Simulation summary

crystal & case & theory & remark & segregation energy from the ninth to the third atomic layer (negative if favourable) [eV] & energy change on moving the solute from the ninth to the fifth atomic layer (negative if favourable) [eV] & ΔE(9→7) for segregation between atomic layers (negative if favourable) [eV] \\
\hline
adsorbate-free c(4×4)β AlAs(001) & neutral In atom on Al's site, surface cell area 1.28 nm² & ωB97M-V//r2SCAN+rVV10 & r2SCAN+rVV10 missed its lab check & -0.22 & -0.04 & -0.05 \\